DFT results

Compound  Space group  Case  Theory  Remark  Result
SnCs2Br2I4(110) surface  Imm2, #44  6.9 Å film  PBE  -  conduction band minimum below the vacuum level 4.9 eV
Ge5Si(010) surface  Imm2, #44  6.0 Å film, hydrogen-capped  PBEsol  -  z_max − z_min of the non-H nuclei in the slab 3.902 Å; minimum pair distance r_min (H atoms omitted) 2.391 Å
Hf3WO8  Cmmm  (100) surface, 10.2 Å film  PBE  -  electronic density of states near the Fermi level (within about 0.2 eV) 0.658 states/eV per atom
LuCsS2(11-20) surface  R-3m, #166  5.9 Å film  PBEsol  -  ionization energy 3.9 eV
chromium monoboride (CrB)  -  (001)-oriented slab, about 9 Å thick, with Nb for the outermost Cr  PBEsol  -  electronic density of states near the Fermi level (within about 0.2 eV) 0.688 states/eV per atom
lithium aluminum disulfide (LiAlS2)  P3m1, #156  (11-20) surface, 11.3 Å film  HSE03  -  ionization energy 6.6 eV
SnZr2HfSe8  C2/m, #12  -  PBE+D3(BJ)  -  volume 25 Å³ per atom
Ga5P3As2  R3m, #160  -  PBEsol  -  directionally averaged hole effective mass (harmonic mean) 0.166 m₀; G_VRH 49.13 GPa; modulus of elasticity (Hill average) 122.0 GPa; elastic stiffness c11 152.9 GPa; elastic stiffness c12 46.42 GPa
SnGe4STe4  Cm, #8  -  PET-OMat-S (machine-learned potential)  -  lowest Γ-point phonon frequency excluding acoustic modes (imaginary reported as negative) 36.34 cm-1
Ta2O5  Pbam  Mo substituting for Ta, 1 in 8  PBEsol  -  net μ_spin per cell 1 μ_B; maximum atom-resolved spin moment 0.639 μ_B
SnMnCa  P4/nmm, #129  -  r²SCAN  not the ground state  electronic density of states near the Fermi level (within about 0.2 eV) 0.590 states/eV per atom; spin polarisation in the vicinity of the Fermi level -35.83 %; maximum atom-resolved spin moment 3.950 μ_B
Al2Ta3Zr3C4  P-3m1, #164  neutral vacant Zr site (6-fold site), 36-atom cell  PBEsol  -  electronic density of states near the Fermi level (within about 0.4 eV) 0.327 states/eV per atom
IrCoAl2  Fm-3m  (110) surface, 6.2 Å film  PBEsol  -  electronic density of states near the Fermi level (within about 0.2 eV) 0.732 states/eV per atom
ZrTiSeS2O3  -  sheet  PET-OMat-S (machine-learned potential)  doubtful: the cell and its end members may not have kept one structure  mixing enthalpy ΔH_mix with respect to ZrTiSeS5 and ZrTiSeO5 in the same 2D structure 135.2 meV/atom
InAl4P5  Cm  -  r²SCAN  -  volume 21 Å³ per atom
GeSc2SeTe3(010) surface  Imm2, #44  14.5 Å film  LDA  -  conduction band minimum below the vacuum level 4.4 eV